triclinic C$_{32}$H$_{20}$Cu$_2$Mo$_4$N$_4$O$_{17}$ [P$\bar{1}$, No. 2] | r²SCAN+rVV10 | second-order elastic constant C$_{44}$ 14.7 GPa | second-order elastic constant C$_{55}$ 7.8 GPa | second-order elastic constant C$_{66}$ 11.4 GPa | second-order elastic constant C$_{14}$ 0.7 GPa | second-order elastic constant C$_{15}$ 1.5 GPa | second-order elastic constant C$_{16}$ -5.6 GPa
tetragonal Ag$_9$ZnIn$_2$ intermetallic [P4/mmm, No. 123] | DFT-r2SCAN | zz component of the Zn electric-field-gradient tensor in its principal axis system 0.72 ×10²¹ V/m² | asymmetry parameter of the electric field gradient at Zn 0.00 | size of the Zn NMR quadrupolar coupling C$_Q$ 2.13 MHz | Zn NQR frequency ν$_{NQR}$ (highest line) 0.639 MHz | zz component of the In electric-field-gradient tensor in its principal axis system 0.12 ×10²¹ V/m² | asymmetry parameter of the electric field gradient at In 0.00